Crystal & Space group & Case & Theory & Remark & Result \\
\hline
Sr2Pd4ZnSi3 & P-4m2 & Sb substituting for Si (4-fold site), 1 in 12 & r²SCAN+rVV10 & - & substitution energy -0.43 eV \\
AgIn$_4$ & I4/mmm & (110) surface plane, 7.0 Å thick film & GGA-PBEsol & - & surface energy 0.51 J/m2 \\
Zr7TaC4N4 & Pm & - & HSE & - & energy of formation -1.26 eV/atom \\
Au$_8$Al & C2/m & (100) surface plane, 4.4 Å thick film & GGA-PBEsol & - & mean distance to the nearest neighbour 2.772 Å; distance between the film's outermost nuclei 2.807 Å; shortest distance between two atoms 2.733 Å \\
CaBi$_2$O$_4$ & C2/m & (010) surface plane, 8.8 Å thick film & HSE & - & ionization energy 5.52 eV \\
YScAs & P4/nmm & - & DFT-LDA & - & density of states within about 0.2 eV of the Fermi level 0.809 states/eV per atom \\
silicon dioxide (SiO$_2$) & P6$_3$22 & substitutional Te impurity at the Si site (Te$_{\mathrm{Si}}$), site fraction 1/12 & SCAN+rVV10 & doubtful: it includes the strain energy of another functional's geometry & substitution energy 7.69 eV \\
Pd$_5$Au & C2/m & (010) surface plane, 16.6 Å thick film & r²SCAN & - & mean distance to the nearest neighbour 2.742 Å; distance between the film's outermost nuclei 15.15 Å; shortest distance between two atoms 2.704 Å \\
V$_6$Mo & P$\bar{1}$ & - & r²SCAN & - & lattice constant a 4.229 Å; lattice constant b 4.976 Å; lattice constant c 5.034 Å; density 6.998 g/cm³; mean distance to the nearest neighbour 2.563 Å; mean distance from Mo to its 8 nearest neighbours 2.592 Å \\
NiIn2Te4 & I-4 & - & r²SCAN & - & lattice constant a 6.037 Å; lattice constant c 12.32 Å \\
Ta5Mo4Pt & P4/mmm & - & EAM (force field) & - & volume 16.9 Å³/atom \\
Zr$_2$Mo$_6$S$_{15}$Cl & P1 & - & r²SCAN-L & - & density of states within about 0.4 eV of the Fermi level 0.260 states/eV per atom \\
Pd$_3$AgCu$_2$ & P$\bar{3}$m1 & - & EAM (force field) & - & elastic constant C44 35.30 GPa; Poisson's ratio (Hill average) 0.377; longitudinal speed of sound in a polycrystal 4.428 km/s; transverse speed of sound in a polycrystal 1.966 km/s; elastic Debye temperature 272.0 K \\
V3SiC & Pnma & (001) surface, 11.1 Å film & r²SCAN & doubtful: the k-mesh, or the interpolation on it, may be too coarse & work function 4.26 eV \\
Mg$_3$Ni$_4$P$_4$ & C2/m & neutral Ni-on-Mg antisite defect (Ni$_{\mathrm{Mg}}$) (6-fold site), 33-atom simulation cell & HSE & - & density of states within about 0.4 eV of the Fermi level 0.285 states/eV per atom \\
1T-titanium(IV) sulfide & - & substitutional Se impurity at the S site (Se$_{\mathrm{S}}$), site fraction 1/18 & r²SCAN+D3(BJ) & - & lattice constant a 3.411 Å; lattice constant c 5.724 Å; mean distance from the doped site to its 3 nearest neighbours 2.547 Å; change in volume per atom 0.899 % \\
ScGeSbSe$_4$ & R3m & - & r²SCAN+rVV10 & - & lattice constant a 3.900 Å; lattice constant c 39.99 Å \\
La$_2$Rh$_3$AuSb$_4$ & C222 & substitutional Zr impurity at the La site (Zr$_{\mathrm{La}}$), site fraction 1/6 & WC & doubtful: it includes the strain energy of another functional's geometry & substitution energy 2.69 eV \\
VGaO$_2$ & R$\bar{3}$m & (11$\bar{2}$0) surface plane, 5.5 Å thick film & r²SCAN+rVV10 & - & density of states within about 0.2 eV of the Fermi level 0.261 states/eV per atom \\
Zn$_2$Cr$_3$GaSe$_8$ & R$\bar{3}$m & neutral Cr vacancy (V$_{\mathrm{Cr}}$), 28-atom cell, μ$_i$ = μ$_i$(pure element) & r²SCAN & not the ground state & defect formation energy 4.55 eV \\
PtCu$_3$ & I4/mmm & (100) surface plane, 3.7 Å thick film & WC & doubtful: it includes the strain energy of another functional's geometry & surface energy 2.23 J/m2 \\
InGa3N4 & I-42m & (100) surface, 4.6 Å film & HSE & - & electron affinity 3.87 eV \\
Pb$_2$Cl$_5$F & I4mm & - & r²SCAN & - & volume 35.0 Å³/atom \\
CaLaS2 & P4/mmm & (110) surface, 11.5 Å film & optB88-vdW & - & work function 2.23 eV \\